Simulation summary

Within PBE, tetragonal Ruddlesden-Popper Hf2Sr3O7 (#139) (+2.4% [110] uniaxial strain) is found to have an effective mass of electrons of 0.52 m_0.
Within LDA, ZrNbC2 (#123) is found to have an average volume per atom of 11.5 Å^3/atom.
Within LAK, WHfO4 (#65) (-3% [001] uniaxial strain) is found to have a calculated band gap E_g of 0.00 eV.
CsNiCl3-type cesium cadmium bromide (+0.5% [0001] uniaxial strain) was studied in PBEsol, where its average strain perpendicular to the loading direction equals -0.083 %.
CaMgO2 (#166) was studied in PBEsol, where its lattice constant a equals 3.184 angstrom, its unit-cell parameter c equals 15.62 angstrom, its density equals 3.500 g/cc, its ⟨d_NN⟩ equals 2.219 angstrom, its minimum first-shell distance around O equals 2.183 angstrom and its longest center-to-vertex distance in the O coordination polyhedron equals 2.327 angstrom.
Within LDA, Pd2PtCoSi4 (#6) (remark: doubtful: it includes the strain energy of another functional's geometry) is found to have a heat of formation of -0.65 eV per atom.
Within PET-OMat-S (machine-learned potential), NiAu4 (Im-3m) is found to have a longitudinal acoustic velocity (polycrystalline average) of 3.198 km/s, a transverse acoustic velocity v_T in polycrystalline form of 1.376 km/s and a Debye temperature (elastic) of 172.2 K.
A sheet of Ge2SeTe was studied in MS2, where its hole eff. mass (directional harmonic avg.) equals 0.115 m_0.